First-principles data

1. Ni3Fe (space group I4/mmm, No. 139), lattice fixed to that of Ni3Al: optB86b-vdW (remark: doubtful: the average over energy may be far from the value at the Fermi level itself, and can even change the other way) electronic density of states near the Fermi level (within about 0.2 eV) 1.043 states/eV per atom
2. NaAg2PCl6 (space group R3, No. 146): rev-vdW-DF2 formation enthalpy -0.83 eV atom⁻¹
3. Zr4Mo3 (space group I4/mmm, No. 139): DFT-PBEsol electronic density of states near the Fermi level (within about 0.2 eV) 1.294 states/eV per atom
4. ScMn2Al4 (space group I4/mmm): r2SCAN+rVV10 net spin moment 0.63 μ_B/atom